First-principles data

compound	symmetry	system	theory	remark	net moment [μB per atom]
K2SrNiN6O12	Fm-3	at 1.5 GPa	BLYP	-	0.09
K3MnNiO4	Cmcm	-	DFT (r2SCAN)	-	0.44
Sr2TiRuO6	P4/mmm	+1.6% biaxial strain in the (001) plane	DFT-PBEsol	doubtful	0.04
Sr2RuSnO6	P4/mmm	at 4 GPa	SCAN	not the ground state; doubtful	0.20
W7Co	Cmmm	-	DFT (LDA)	-	0.17
CrSbI	P-6m2	on the lattice of WSbI	rev-vdW-DF2	-	0.79
Ag2CuTi	P4/mmm	at 16 GPa	DFT-PBEsol	doubtful	0.45
YErV2O8	I-4	+3% biaxial strain in the (001) plane, other dimensions held	DFT-PBEsol	-	0.25
CdSn2CuO4	Imm2	-	DFT (LDA)	-	0.00
CoNi2RhAl4	Imma	-	DFT-PBEsol	-	0.06
MnFe2NiB2	Fmm2	-	DFT-PBEsol	-	0.91
MnCoNi6	P4/mmm	+3% uniaxial strain along [001], other dimensions held	DFT-PBE	-	1.14
BaCaFe2O6	P4/mmm	spins ferromagnetic	RPBE	-	0.73
BiVTe4	P-6m2	-	DFT-PBE	-	0.14
brunogeierite (GeFe2O4)	-	at 12 GPa	DFT-PBEsol	-	1.14
B2 TiCu	Pm-3m	-	revPBE	-	0.44